Calculated properties

[r²SCAN+rVV10] cubic CoSi2(110)/orthorhombic SrTa2O6(001) (remark: this method failed a lab check: work of separation): ideal work of separation (W_sep) = 1.52 J/m^2
[r²SCAN+rVV10 with HSE06 band edges] MgF2(101)/Be(0001) interface: electron Schottky barrier = 3.67 eV
[r2SCAN] film of Hf2Au on N-terminated diamond(110): interfacial energy = 3.59 J/m^2
[r²SCAN+rVV10] Ta2O5(111)/Pd(111) interface: metal–substrate distance = 1.87 Å
[HSE06] B in place of Ge at the interface of GaAs on Ge(001), 1.55×10¹⁴ per cm²: segregation energy relative to bulk germanium = -0.05 eV
[r2SCAN] crystalline HfN on amorphous ZrO2 with 4.5 O/nm² between them (remark: a learned potential made the glass; this method failed its lab check): effective work function (EWF) = 3.615 eV
[r²SCAN+rVV10] Fd-3m HfW2(110) on I-42d CuInS2(110) (remark: this method failed a lab check: work of separation): ideal work of separation (W_sep) = 3.28 J/m^2
[HSE06] yttrium substitution for platinum at the PtSi(110)/Si(111) interface, 1.3×10¹⁴ per cm² (remark: another sort of site lies lower; a lone dopant may differ; an idealized interface; the same calculation in r2SCAN failed its lab check): electron Schottky barrier height = 0.40 eV, p-type Schottky barrier height = 0.75 eV
[r2SCAN] largely disordered LuTi/a-Al2O3, interfacial oxygen 4.5 nm⁻² (remark: a learned potential made the glass): separated-electrode WF = 3.188 eV
[dielectric-dependent PBE0] GaN covered by a-Hf2Nb2O9 (remark: a learned potential made the glass): computed Eg,ins = 5.485 eV
[r²SCAN+rVV10] cubic ErSb(100)/HfO2(100) [Pca2_1] (remark: this method failed a lab check: work of separation): ideal work of separation (W_sep) = 1.20 J/m^2
[r²SCAN+rVV10] Amm2 BaTiO3(100) on R-3m TlBiTe2(10-14): ideal work of separation (W_sep) = 0.57 J/m^2, shortest distance across the interface = 2.57 Å, interface dipole Δ = -0.14 eV